DFT results

β-N$_4$Si$_3$, substitutional carbon on the silicon site next to substitutional magnesium on the silicon site, charge -2 | r2SCAN | Q_N (Bader, single atom at r = 0.9 Å from the defect centre) -1.82 e | Q_N (Bader, single atom at r = 2.1 Å from the defect centre) -1.86 e | Q_N (Bader, single atom at r = 2.4 Å from the defect centre) -2.28 e | Q_Si (Bader, single atom at r = 2.5 Å from the defect centre) 3.08 e | Q_Si (Bader, single atom at r = 2.6 Å from the defect centre) 3.07 e | Q_N (Bader, single atom at r = 2.6 Å from the defect centre) -2.20 e
As2Se3 (C2/m), Mg on As's site, on the 4i site with 6 Se neighbours at a mean 2.68 Å, with the pure elements as reservoirs | r2SCAN+rVV10 with HSE06 band edges (remark: not checked against measurements) | E$_{form}$ (E$_F$ at midgap) -2.66 eV | favored charge state for the Fermi level at the gap center -1 e
transition state for diffusion of H into the Si-terminated tetragonal MoSi2(112) surface, the most weakly bound atom of an adsorbed layer of 9.7 H atoms/nm² (8 per cell), with the others left on the surface, between its most stable site up to 2.15 Å deep and that 2.15 to 4.3 Å deep | rev-vdW-DF2 | H vibrational frequency (lower of two transverse modes, frozen lattice) 743 cm-1 | higher of the two H vibrational frequencies perpendicular to the path (host atoms fixed) 1485 cm-1
gaseous SiHCl, name: chlorosilylene | ωB97X-D3(BJ) | zero-point vibrational energy (ZPVE) 0.213 eV
pristine RuAl(110), surface Ru atom (bonded to 6 Al and 4 Ru, and to Br of the adsorbate; 0.1 Å above the adsorbate-free surface's top heavy atom; one of 2 alike) beside reacted HBr (split into Br (on Al and Ru) and H (on Ru)), coverage 1.00 per nm² | PBEsol ΔSCF on r2SCAN+rVV10 geometries (remark: its lab check passed, but had no case like this; its calibration, in a metal, may not carry over; other products may be lower) | BE(Ru 3d5/2) relative to the Fermi edge with single-line experimental calibration 278.71 eV
clean silicon (001) surface with the 2×1 reconstruction, reaction GeH3SiH3(g) → GeH2SiH3* + H* (dissociative adsorption) at the two atoms of one dimer (bare Si and bare Si), 2.36 nm² cell | HSE06-D3(BJ)//r2SCAN+rVV10 (remark: not checked against measurements) | energy change on reactant adsorption (adsorbed minus separated) -0.91 eV | product energy relative to the isolated reactants -2.83 eV
SiH$_3$-adsorbed hydroxylated m-HfO$_2$ ($\bar{1}$11) surface, 2.3 bridging and 2.3 terminal OH groups/nm², coverage 0.76 per nm², intact | HSE06-D3//r2SCAN+rVV10 (remark: not checked against measurements) | adsorption energy, negative when adsorption is favourable -1.22 eV
gas-phase reaction Ta(OtBu)5 → Ta(OtBu)4 + OtBu | ωB97M-V//PBE0-D3(BJ) (remark: not checked against measurements) | ΔH$_{diss}$(298 K) of the bond 419.7 kJ mol⁻¹ | Gibbs free energy of reaction at 298 K and 1 bar 348 kJ mol⁻¹ | Gibbs free energy of reaction at 500 K and 1 bar 298 kJ mol⁻¹ | Gibbs free energy of reaction at 700 K and 1 bar 249 kJ mol⁻¹
SiCl$_2$N(CH$_3$)$_2$* → N(CH$_3$)$_2$* + SiCl$_2$* on Si-terminated RhSi(011) (MnP-type, b < a < c) | RPBE//rev-vdW-DF2 (remark: not checked against measurements) | reaction energy relative to isolated adsorbed species, without coadsorbate interactions -0.05 eV
orthorhombic SiZr (#63), 0.2 at.% excess Zr | RPBE + transition-state theory with r2SCAN vibrations (remark: the same calculation in r2SCAN missed its lab check on diffusion in compounds; a lower path may exist) | Arrhenius activation energy of the a-axis net-transport diffusion coefficient (not the tracer one) of Si at 300 °C 3.76 eV | log10 of the mass-transport (non-tracer) diffusion coefficient of Si along the a axis in cm²/s at 100 °C -52.5 | log10 of the mass-transport (non-tracer) diffusion coefficient of Si along the a axis in cm²/s at 300 °C -34.8 | log10 of the mass-transport (non-tracer) diffusion coefficient of Si along the a axis in cm²/s at 400 °C -29.9
Ta(NH$_3$)Br$_2$(ads) → Ta(NH$_2$)Br$_2$(ads) + H(ads) on ε-TaN(10$\bar{1}$1) (N termination) | harmonic transition-state theory on r2SCAN+rVV10//rev-vdW-DF2 (remark: the same calculation in rev-vdW-DF2 missed its lab check on barriers) | log10 of the rate constant of the forward reaction in s⁻¹ at 200 °C 3.2 | log10 of the rate constant of the forward reaction in s⁻¹ at 300 °C 4.7 | log10 of the rate constant of the forward reaction in s⁻¹ at 400 °C 5.7 | log10 of the reverse reaction rate per site in s⁻¹ at unit coverages and 300 °C -7.6
cubic Ag (#225) | RPBE on rescaled r2SCAN geometries (remark: not checked against measurements) | bulk Sharvin conductance per unit area in the [111] direction at room temperature 0.826 ×10¹⁵ S/m²
Ru (Fm-3m), interstitial N at the intrinsic stacking fault on (111), relative to its lowest site in the bulk | PBEsol on rescaled r2SCAN geometries (VASP) (remark: not checked against measurements) | segregation energy at a site with 6 ruthenium neighbours, 2.3 Å from the fault centre 1.029 eV | segregation energy at a site with 6 ruthenium neighbours, 4.3 Å from the fault centre 0.101 eV
fragmentation of gas-phase AlCl(NCO)⁺ to NCO⁺ and neutral AlCl | ωB97M-V//ωB97X-D3(BJ) (remark: not checked against measurements) | dissociation energy D_0 7.04 eV
gas-phase dissociative ionization e⁻ + GaMe(PH3) → Ga(PH3) + CH3⁺ + 2 e⁻ | CCSD(T)//ωB97X-D3(BJ) (remark: not checked against measurements) | 0 K thermochemical limit for the reaction 12.41 eV
gaseous Sc(OH)3⁻, doublet, anion of: trihydroxoscandium | ωB97X-D3(BJ) | distance from the scandium centre to a ligand oxygen atom 1.947 angstrom | smallest O–Sc–O bond angle 113 deg | largest angle subtended at Sc by two O atoms 114 deg
the reaction Al(CH3)I* → AlI* + CH3* on Mo(110) | harmonic transition-state theory on RPBE//rev-vdW-DF2 (remark: an adsorbate has partly split; a pose with a barely broken bond is lower; no saddle, as the path falls straight to the products) | log10 of the rate constant of the forward reaction in s⁻¹ at 200 °C 0.2 | log10 of the rate constant of the forward reaction in s⁻¹ at 300 °C 2.2 | log10 of the rate constant of the forward reaction in s⁻¹ at 400 °C 3.6
the gas-phase ion-pair formation e⁻ + MnI(CO)4 → MnI(CO)3⁻ + CO⁺ + e⁻ | B2GP-PLYP-D3(BJ)//ωB97X-D3(BJ) (remark: not checked against measurements; the double hybrid and the other functionals disagree; spin-contaminated) | 0 K thermochemical limit for the reaction 13.85 eV
wurtzite GaN with 8.33% Sc on the cation sublattice, (0001) film at +3% biaxial strain, one quasi-random Ga44Sc4N48 cell | r2SCAN+rVV10 | volume per cation site 24.03 Å^3 | axial ratio 1.542 | mean wurtzite u value 0.3869 | mean in-plane stress (tensile positive) 11.0 GPa
the gas-phase dissociative electron attachment e⁻ + Ru(allyl)Br → RuBr + allyl⁻ | CCSD(T)//ωB97X-D3(BJ) (remark: not checked against measurements) | 0 K thermochemical limit for the reaction 2.79 eV
rutile TiO2 with 2 La for Ti and 1 O vacancy in 8 formula units, lowest arrangement found, (001) film at 0% biaxial strain, space group P1, the ideal rutile cell's axes a ≤ b | PBEsol (remark: not checked against measurements; the rutile cell is partly reconstructed; undoped rutile TiO2 comes out much too soft; includes local shifts around the defects) | mean polar off-centring of titanium along the a axis 0.040 angstrom | mean Ti polar displacement ⟨u$_b$⟩ 0.031 angstrom | average polar shift of Ti in the c direction 0.027 angstrom | ionic polarization calculated from formal charges 6.1 μC cm⁻²
MFM capacitor at V = 0 (film: Pca21 Hf$_{0.5}$Zr$_{0.5}$O$_2$ (001), both electrodes: TiN (111) with Ti termination), 8 cation planes thick, ordered alloy, rock-salt TiN strained to fit the film, abrupt single-domain model, polarization counted from cubic fluorite, with Ti in place of all the outermost cations at its top interface, polarized away from the top interface, at the interface that the polarization points away from | r2SCAN+rVV10 (remark: not checked against measurements; the film became distorted at an interface) | out-of-plane separation Δz between the film's outermost cations and the electrode's terminating plane 2.79 angstrom | electrode rumpling (first atomic layer) 0.06 angstrom | areal Bader charge density of the nearer half of the electrode 6.72 e/nm² | average Bader charge per O atom in the film's outermost O layer -1.35 e | signed distance from the film's outermost cation plane to its outermost oxygen atom (outward positive) 1.66 angstrom
vitreous TiSi$_2$O$_6$, reaction Ti-O + H2O → Ti-OH + H-O of one molecule with one Ti-O bond, at one 1.8 Å bond picked as typical, with the attacked Ti bonded to 5 O, and the leaving O to 1 Si and 1 Ti at an angle of 123° to the bond | r2SCAN+rVV10 (remark: not checked against measurements; a learned potential made the glass; other bonds change too; the search is unsure in glasses with a metal) | encounter complex energy relative to the infinitely separated molecule and glass -0.72 eV
Al vacancy on Al-terminated D023 Al3Zr(110), ideal cut, lowest-energy termination | RPBE (remark: not checked against measurements) | ΔE$_f$^eff vs. stoichiometric bulk at 300 °C 0.61 eV